Calculated properties

## RhCl(CO)2* → Rh(CO)2* + Cl* on Rh(111) precovered with 9.9 O/nm², lateral cell area: 1.01 nm²
r²SCAN+rVV10//rev-vdW-DF2 results
remark: the same calculation in rev-vdW-DF2 missed its lab check on clean surfaces' barriers; the layer rearranges into a higher form than its reference, and a lower one may exist; the search may have missed a lower arrangement of the layer; the slab's lower magnetic state isn't used
activation barrier from the adsorbed reactant: 0.66 eV
reverse activation barrier from the separately adsorbed products: 0.13 eV
energy of the transition state relative to the gas-phase reactant: -1.70 eV
energy of the transition state less that on the clean surface, both relative to the gas: 2.18 eV

## Ti6Ge5 [Ibam], r²SCAN geometry, c < a < b setting
LAK results
mean Fermi velocity: 1.94 ×10⁵ m/s

## amorphous Al2O3 surface with an OH density of 7.2 nm⁻², reaction [C6H6N]* + GaMe3 → Me* + [C6H6N]GaMe2 (GaMe3 = trimethylgallium) at a full inhibitor layer of aniline (bound by aniline + OH* → C6H6N* + H2O; 4.5 per nm²), less one molecule per cell,, 1.11 nm² slab cell, gas phase at 10 Pa
transition-state theory on ωB97M-V//r²SCAN+rVV10 results
remark: not checked against measurements; an unconfirmed saddle; one patch of a glass that a learned potential made; the slab has a lower form; with estimated vibrations
log10 of the net rate per site in s⁻¹, ignoring competing reactions (150 °C): -7.0
log10 of the net rate per site in s⁻¹, ignoring competing reactions (250 °C): -6.3
log10 of the net rate per site in s⁻¹, ignoring competing reactions (350 °C): -5.8

## single Au atom on freestanding 1H-WSe2 monolayer with two adjacent Se column vacancies (four Se atoms missing)
HSE06+rVV10 on r²SCAN+rVV10 geometries results
remark: not checked against measurements; leaving the opening costs more
barrier to pass through the sheet from where it lands: 1.00 eV